- α-cristobalite SiO2(101) slab with 4.9 single Si–OH groups per square nanometer of surface, reaction O-Y(C5H5)2* + H2O → O-Y(C5H5)(OH)* + CpH (co-reactant's ligand exchange; following O-H* + YCp3 → O-Y(C5H5)2* + CpH; the grafted Y is bonded to one O and one OH of the surface), 1.63 nm² cell: RPBE//r2SCAN+rVV10 (remark: not checked against measurements; includes a rearrangement of the surface) adsorption energy E_ads of the reactant (negative = exothermic) -0.75 eV
- MFM capacitor at V = 0 (film: Pca21 ZrO2 (001), both electrodes: RuO2 (100) with O termination), 8 cation planes thick, rutile RuO2 strained to fit the film, abrupt single-domain model, polarization counted from cubic fluorite, polarized from bottom to top, with one O moved from the film's outermost layer into the electrode at the bottom interface, one per 80 Å², neutral cell: PBEsol on r2SCAN+rVV10 geometries (remark: the same calculation in r2SCAN+rVV10 missed its lab check; an electrode reconstructed; an energy is sensitive to spin; includes a change in the film far from the defect; the film's middle turned into the tetragonal phase) energy change on moving that oxygen atom into the electrode 4.61 eV
- (-111) face of monoclinic-phase HfO2 hydroxylated to 2.3 terminal and 2.3 bridging OH nm⁻² with 2.3 coadsorbed H2O nm⁻², C atom (in C4H10AlO; bonded to 3 H and Al) of the adsorbed product of the step O-H* + AlMe2(OiPr) → O-AlMe(OiPr)* + CH4, coverage 0.76 per nm²: HSE06 ΔSCF on r2SCAN+rVV10 geometries (remark: its lab check passed, but had no case like this; the product may have lower forms) EB(C 1s) (adsorbate-free surface E_vac = 0, calibrated to one experimental line) 288.69 eV
- MoF5→H2→NH3 thermal ALD of Mo2N on Mo/N-terminated β-Mo2N (001), doses: 10 Pa for 2 s then 100 Pa for 10 s then 100 Pa for 10 s, with 5 s purges: a mean-field microkinetic model on RPBE//rev-vdW-DF2 (worse than guessing on published processes) (remark: this model missed its lab check; the model lacks some of a nitride's states, so a lack of growth may be false; growth from the precursor alone may be false; saturation is unsure, as dense layers rebuild the surface; self-limited growth, off the film's composition) net growth per cycle (GPC) of Mo at 300 °C 0.59 atoms/nm², net growth per cycle (GPC) of N at 300 °C 0.020 atoms/nm²
- diffusion of carbon along the Σ5 (310)[001] symmetrical tilt grain boundary in body-centered cubic tungsten: r2SCAN meta-GGA (remark: this method missed its lab check) barrier to interstitial diffusion of C along [001] 2.00 eV, barrier to interstitial diffusion of C along [1-30] 2.06 eV
- amorphous multicomponent oxide with In, Ga and Zn cations in a mole ratio of 3:1:1, In atom (bonded to 4 O and 1 H; to 5 O without the defect; 2.11 Å from the defect) at an O vacancy holding one H (charge -1; as H on metal; the missing O was bonded to 4 In; nearest metals In at 2.2 Å, In at 2.3 Å, In at 2.5 Å, In at 2.6 Å and Ga at 3.5 Å): LAK on r2SCAN geometries (remark: such values missed their lab check, which had only other elements; a learned potential made the glass; it may ionize in a larger cell; metals trap two of the electrons, and in HSE06 such forms are almost never as stable as charge +1) C_Q(¹¹⁵In) -293 MHz
- β-Si3N4(0001) surface terminated with 6.0 NH2 and 6.0 NH per nm², band of the antisymmetric N-H stretch of NH2 bonded to Hf (one mode per cell) at the reacting site before the step N-Hf(NH2)(NEtMe)2* + NH3 → N-Hf(NH2)2(NEtMe)* + HNEtMe (earlier: Hf(NEtMe)4 binds at N-H and loses NEtMe as HNEtMe, then NH3 replaces the grafted group's NEtMe with NH2, releasing HNEtMe), 1.5 nm² cell: rev-vdW-DF2 ⟨d⟩ of the stretching bonds 1.023 Å
- As-doped ZnO (P63mc, 6.25% of Zn sites substituted, 2.6×10²¹ cm⁻³), periodic array of neutral dopants, at the undoped r2SCAN lattice, site symmetry m, no spin-orbit coupling: HSE06 on r2SCAN geometries (remark: not checked against measurements; the Fermi level is uncertain) EF relative to the CB edge 1.311 eV
- polar Pca2₁ Hf0.5Zr0.5O2 containing Ba on 3.12% of cation sites together with compensating O-site vacancies on 1.56% of O sites, (001) film at +2% biaxial strain, one quasi-random Zr16Hf15BaO63 cell, uniform polarization reversal with oxygen crossing the cation planes, through Pbcm: DFT (PBEsol) (remark: not checked against measurements) transition-state energy for polarization switching, relative to the initial polar state 151.1 meV per formula unit, reaction energy of polarization switching, E_final − E_initial, without dopant rearrangement 0.8 meV per formula unit, spontaneous polarization Ps (half the switched charge along c) 67.4 μC/cm²
- Ir(MeCp)(chd) adsorbed on Ir(211) precovered with 7.7 NH per nm², 1.82 nm² cell, chd: 1,3-cyclohexadiene: rev-vdW-DF2 (remark: a rough estimate, and no saddle; the path's top lies elsewhere) E_pen through the adlayer (relative to the gas phase) 0.86 eV
- gaseous GeMeI2, name: diiodo(methyl)germanium: binary-encounter-Bethe (BEB) theory on G0W0 levels//ωB97X-D3(BJ) (remark: not checked against measurements) Maxwellian EII rate coefficient at kT_e = 2 eV 1.1e-15 m³/s, Maxwellian EII rate coefficient at kT_e = 3 eV 7.4e-15 m³/s, Maxwellian EII rate coefficient at kT_e = 5 eV 3.9e-14 m³/s, Maxwellian EII rate coefficient at kT_e = 10 eV 1.7e-13 m³/s
- cubic TaN in Fm-3m, cubic, freestanding 0.78 nm thick membrane with (110) surface orientation, made, 5 atomic layers: r2SCAN meta-GGA (remark: magnetic here, unlike the bulk, perhaps spuriously) density of states at the Fermi level 0.382 states/(eV atom)
- H2(ads) → 2 H(ads) on Mo(321) with 6.3 preadsorbed I atoms per nm², 1.11 nm² cell: RPBE//rev-vdW-DF2 (remark: getting through the layer probably has a higher barrier; the saddle is mainly another motion than the bond's breaking; it binds differently on the clean surface) coverage-induced shift of the transition-state energy from its clean-surface value, both relative to the gas phase 0.49 eV
- HCO on Ru(0001) with 4.9 preadsorbed C2H5 per nm², 1.02 nm² cell: RPBE//rev-vdW-DF2 (remark: the same calculation in rev-vdW-DF2 missed its lab check on clean surfaces; the layer has a lower arrangement that the search missed; the search may have missed a lower arrangement of the layer) energy of formation from CH4(g), H2O(g) and H2(g) 2.16 eV
- Ge_2Si≡Ge• centre near the interface of SiO2 on relaxed Si0.25Ge0.75(001), 0.5 Å into the Si0.25Ge0.75 from interface 2, total charge 0, reaction: Ge• + HCl → Ge-Cl + H: r2SCAN meta-GGA (remark: one path at one site in one model; the released atom ends up bonded, not free; more than one step, with one saddle converged; not checked against measurements) reverse activation energy 0.99 eV
- (111) surface of germanium with every outermost atom terminated by a single hydrogen atom, etch step (*Ge)3GeCl + Cl2(g) → (*Ge)2GeCl2 + *GeCl (Cl2 breaking the Ge-Ge back bond), 1.25 nm² cell: RPBE//r2SCAN+rVV10 (remark: r2SCAN+rVV10 missed its lab check on barriers; a ligand bridges two atoms, which the equation doesn't show; a lower path may exist; other bonds change too) reverse activation energy 0.89 eV
- a shorted capacitor of wurtzite Al0.67Sc0.33N (0001) between Ti-ended TiN(111) electrodes, 8 cation planes thick, ordered alloy with zigzag chains of the rarer cation, rock-salt TiN strained to fit the film, abrupt single-domain model, with 1/3 N removed and 1/3 O added for each outermost cation at its top interface: PBEsol on r2SCAN+rVV10 geometries (remark: not checked against measurements; the electrode is strained by up to 5.6%) areal energy difference ΔE/A (polarised up minus polarised down) -0.64 J/m^2
- wurtzite ZnO in P63mc, Pt on Zn's site, charge -1, 1 unpaired electron, Pt relaxed off the site: r2SCAN meta-GGA length of each of the 2 shortest Pt–O contacts, counting neighbors of Pt and of its unrelaxed position 2.05 Å, Pt–O bond-stretching force constant k (2 closest O among the neighbours of Pt and of its original site) 10.9 eV/Å², Pt–O distance for the 3rd nearest O atom among the neighbors of Pt and of its initial site 2.36 Å, stretching constant k(Pt–O) for the 3rd nearest O among atoms neighboring Pt or its starting site 1.8 eV/Å², 4th shortest Pt···O contact distance among O atoms adjacent to Pt or to its initial position 2.83 Å, radial force constant for the 4th shortest Pt–O contact (counting O atoms neighbouring Pt or its unrelaxed site) 0.7 eV/Å²
- aqueous cleavage of the Ti-N bond of Ti(NH2)3-NHTi(NH2)3 (a cluster model of a nitrogen-rich nitride of Ti) by HO2⁻ (keeping its O-O bond), 3 further explicit waters, etchant at 1 mol/L, an alternative to the lowest path found, a path on which the metal first binds the new group: ωB97M-V/SMD//B3LYP-D4 (remark: this method missed its lab check; the metal has fewer neighbors than in many solids, so may react far more easily than its film; the metal may hold too few waters; ωB97M-V's barriers on metals are below measured ones; forms with a further bridge, which can be much lower, were left out) ΔG‡ at 25 °C (maximum rise in G from the reactants or any prior minimum) 45.9 kJ mol⁻¹
- gas-phase adduct of Al(CH3)2Cl with H2O2 preceding protonolysis to Al(CH3)(OOH)Cl and CH4, singlet: ωB97X-D3(BJ) r_H–C (bond formed during the reaction) 2.97 Å, H-C MBO (bond formed on reaction) 0.00
- HfZrO4 in Pc, monoclinic, tantalum-yttrium pair (Ta_Hf–Y_Zr), polar orthorhombic phase, Hf and Zr in alternate (001) planes, charge -1, spin 1/2, about C1 symmetry, nucleus: O with 1 Ta at 2.04 Å, 1 Zr at 2.14 Å and 1 Hf at 2.16 Å, 2.04 Å from the atom with the most spin: PBEsol on HSE06 geometries isotropic hyperfine interaction with the oxygen-17 nucleus 3.99 MHz, anisotropic part b of the ¹⁷O hyperfine interaction (A∥ = a_iso + 2b) -2.86 MHz, ¹⁷O quadrupole coupling constant 2.20 MHz, net spin within the atom's Voronoi cell 0.037 electrons
- amorphous In-Ga-Zn oxide (In:Ga:Zn = 1:1:2), O atom (bonded to 1 Ga and 2 Zn; to 1 In, 1 Ga and 2 Zn without the defect; 2.75 Å from the defect) at an O vacancy (charge +2; the missing O was bonded to 1 In and 2 Zn; nearest metals Zn at 2.0 Å, Zn at 2.4 Å, In at 2.7 Å, Ga at 3.1 Å and Ga at 3.5 Å): r2SCAN meta-GGA (remark: not checked against measurements; a learned potential made the glass; without the cell's charged background, about 0.2 eV higher per unit of positive charge; with the core hole its sign may differ) initial-state O 1s core-level binding energy shift relative to the O average in the defect-free film 0.28 eV, O 1s binding energy shift in the initial-state approximation, relative to the same atom without the defect 0.04 eV
- oxygen interstitial in the subsurface region of Al3Ta(110) (Al-terminated), 1.4 O atoms/nm², most stable site 2.15 to 5 Å deep: r2SCAN+rVV10 on rescaled rev-vdW-DF2 geometries (remark: the same calculation in rev-vdW-DF2 missed its lab check on pure metals) absorption energy (O referenced to gas-phase H2O − H2, negative = exothermic) 0.67 eV, energy relative to the O adatom 2.33 eV
- oxidation of the Cd–S bond in the CdS cluster model Cd(OH)(H2O)2-SH by H2O2 in aqueous solution, 3 further explicit waters, etchant at 1 mol/L, multistep oxidation: ωB97M-V/SMD//B3LYP-D4 (remark: this method missed its lab check; includes the metal's uptake of water; the metal may hold too few waters) electronic energy of the reactant complex relative to the isolated reactants -83.6 kJ mol⁻¹, electronic energy of the first transition state relative to the separated reactants (Cd-O forms and Cd-O breaks) -60.2 kJ/mol, electronic energy change from separated reactants to the intermediate in which the metal has gained a ligand other than water and the bond is still intact -79.7 kJ mol⁻¹, ΔEel(separated reactants → product complex) -212.3 kJ mol⁻¹
- elementary step SiH4* → SiH3* + H* on the Si termination of tetragonal MoSi2(112) at 9.7 nm⁻² F precoverage, 1.24 nm² cell: harmonic transition-state theory on optB88-vdW//rev-vdW-DF2 (remark: the same calculation in rev-vdW-DF2 missed its lab check on clean surfaces' barriers; the barrier may be too high, as the path starts above the reactants' lowest state; the surface itself rearranges; the layer rearranges into a higher form than its reference, and a lower one may exist; may include a further rebuilding of the surface) log10 of the reactive sticking probability at 300 °C, assuming no blocking by the layer -8.2
- LaAlO3 with an amorphous structure, reaction Al-O + H2O → Al-OH + H-O of one molecule with one Al-O bond, at one 1.71 Å bond picked for a low transition state, with the attacked Al bonded to 4 O, and the leaving O to 1 Al and 2 La at angles of 128° and 130° to the bond: PBE0-D3(BJ) on r2SCAN+rVV10 geometries (remark: barely checked against measurements; a learned potential made the glass; other bonds change too; probably about 0.2 eV too low, to judge by coupled cluster on molecules; the search is unsure in glasses with a metal; the attacked bond doesn't fully break; includes a lasting rearrangement of the glass) transition state energy ETS (referenced to the free gas and pristine glass) -0.10 eV
- the aqueous half-reaction [Ni(HO2)(H2O2)(O2)(H2O)3] + e⁻ ⇌ [Ni(HO2)3(H2O)3]⁻, ligand, in any protonation state: peroxide: ωB97M-V/SMD//B3LYP-D4 with 12 explicit outer waters (remark: the method's mean absolute error on like measurements is 0.19 V; a ligand is largely a radical, so the oxidation state is only formal) standard potential E° vs. SHE 0.61 V
- alpha-Al2O3, rhenium replacing aluminum (Re_Al), charge +2, spin 1, about C1 symmetry, nucleus: O with 1 Re at 1.90 Å and 3 Al at 1.90 to 2.11 Å, 1.9 Å from the atom with the most spin: HSE06 hybrid DFT isotropic hyperfine interaction with the oxygen-17 nucleus -0.98 MHz, anisotropic part b of the ¹⁷O hyperfine interaction (A∥ = a_iso + 2b) -6.36 MHz, net spin within the atom's Voronoi cell 0.089 electrons, p-orbital spin population in the atom's PAW sphere 0.044 electrons
- low-density amorphous InGaZnO4 (5.53 g/cm³), In atom (with a share of the trapped electrons; neighbours O at 2.12, 2.18, 2.25 and 2.41 Å; nearest metal In at 2.84 Å; 1.97 Å from the defect) at an O vacancy with one H 2.5 Å away (charge -1; as H on metal; the missing O was bonded to 4 In; the metals nearest to the vacant site are In at 1.9 Å, In at 2.0 Å, In at 2.5 Å, In at 2.7 Å and Ga at 3.6 Å): r2SCAN meta-GGA (remark: a learned potential made the glass; metals trap two of the electrons, and in HSE06 such forms are almost never as stable as charge +1; includes a lasting rearrangement of the glass) Δns in the atomic sphere relative to the same atom without the defect 0.13
- the reaction CHNC* → CH* + CN* on Co/Si-terminated CoSi2(110): rev-vdW-DF2 (remark: this method missed its lab check) transition-state energy relative to the adsorbed reactant 1.19 eV
- an O vacancy near the interface of monoclinic ZrO2(001) on amorphous SiO2, 0.2 Å into the monoclinic ZrO2 from interface 1, total charge 0, reaction: the O vacancy + H2 → 2 H on its cations: r2SCAN meta-GGA (remark: one path at one site in one model; not checked against measurements) energy of the reaction-path starting point relative to the neutral site and H2 at infinite separation -0.03 eV, ETS − E(site⁰) − E(H2, gas) 0.60 eV, formation energy of the final state from the neutral site and gas-phase H2 -1.00 eV
- InSb (F-43m) with Si on 1.56% of the Sb sites (2.3×10²⁰ cm⁻³), periodic array of neutral dopants, at the undoped r2SCAN+rVV10 lattice, no spin-orbit coupling: r2SCAN meta-GGA (remark: not checked against measurements) hole–dopant scattering potential (rms matrix element × cell volume) for states 0.42 Å⁻¹ apart and 0.18 eV from the band edge 36 eV Å³